Calculated properties

## aqueous equilibrium [Ga(H2O)6]³⁺ + C6H5O7³⁻ ⇌ [Ga(C6H5O7)(H2O)3] + 3 H2O, ligand, in any protonation state: citrate
r2SCAN-D4/SMD//B3LYP-D4 with 12 explicit outer waters results
remark: the same calculation in ωB97M-V/SMD missed its lab check; the method's mean absolute error on like measurements is 1.9 log units
log10 of the stability constant at 25 °C: 15.9

## the aqueous equilibrium [PbF(H2O)3]⁺ + F⁻ ⇌ [PbF2(H2O)] + 2 H2O
PBE0-D3(BJ)/SMD//B3LYP-D4 with no outer waters results
remark: the same calculation in ωB97M-V/SMD missed its lab check; the method's mean absolute error on like measurements is 8.8 log units
log10 of the stability constant at 25 °C: 14.7

## anation of aqueous [MoF5(H2O)] by F⁻ to give [MoF6]⁻ and H2O
LC-ωPBE-D3(BJ)/SMD//B3LYP-D4 with no outer waters results
remark: the same calculation in ωB97M-V/SMD missed its lab check; the method's mean absolute error on like measurements is 8.8 log units
log10 of the stability constant at 25 °C: 23.6

## reaction [MnCl(H2O)5]²⁺(aq) + Cl⁻(aq) ⇌ [MnCl2(H2O)4]⁺(aq) + H2O
r2SCAN-D4/SMD//B3LYP-D4 with 12 explicit outer waters results
remark: the same calculation in ωB97M-V/SMD missed its lab check; the method's mean absolute error on like measurements is 1.9 log units
log10 of the stability constant at 25 °C: -1.6